Computed values

formula; space group; theory; remark; magnetic moment [μB/atom]
Ag5Zn4; I4/mmm; r²SCAN; -; 0.0
cubic perovskite barium bismuthate; -; GGA-PBEsol; -; 0.0
LaHg₆; P4/mmm; r²SCAN; -; 0.0
Y₂Os₅P₂; P4/mmm; r²SCAN; the magnetic order is undecided; 0.1
Na2HgF6; Pnnm; r²SCAN; -; 0.2
CaNbN₂; R3̄m; r²SCAN; -; 0.0
Y₂Te; I4/mmm; GGA-PBEsol; -; 0.0
ScHf₄TaGe₄; Pm; r²SCAN; -; 0.0
Sr₂Bi₂O₂Te₃; C2/m; r²SCAN; -; 0.0
In₂SnO₅; I4₁/amd; r²SCAN; -; 0.0
Tc3Co4Si; I4/mmm; r²SCAN; -; 0.0
Cu2BeSnTe4; I-4; r²SCAN+rVV10; -; 0.0
Cs₂Li₂TiO₄; P1̄; r²SCAN+rVV10; -; 0.0
TiSn₂O₄; P4₂/mbc; r²SCAN+rVV10; -; 0.0
CdSc2O2; I4/mmm; r²SCAN; -; 0.0
Nb5Se2; I4/mmm; r²SCAN; -; 0.0